DFT results

Task: estimate the HSE06 result for the V_O–C_O pair in monoclinic hafnium(IV) oxide (#14) (on the O site with 4 Hf neighbours at a mean 2.20 Å and the O site with 3 Hf neighbours at a mean 2.08 Å, net spin 0 μB at charge 0 and 1 μB at charge -1) (remark: such energies were too low in their lab check).
Answer: vertical emission energy for radiative electron capture at charge state 0 0.15 eV and vertical electron photoionization energy of the defect in charge state -1 2.26 eV

Task: estimate the r2SCAN result for the H_i–V_N pair in β-trisilicon tetranitride (on the N site with 3 Si neighbours at a mean 1.73 Å, net spin 0 μB at charge +2 and 1 μB at charge +1) (remark: one charge is never the lowest (negative U); such energies were too low in their lab check).
Answer: vertical emission energy for radiative electron capture at charge state +2 2.19 eV, vertical electron photoionization energy of the defect in charge state +1 4.84 eV, vertical emission energy for radiative hole capture at charge state +1 0.15 eV and vertical photoionisation energy for hole release from charge state +2 2.80 eV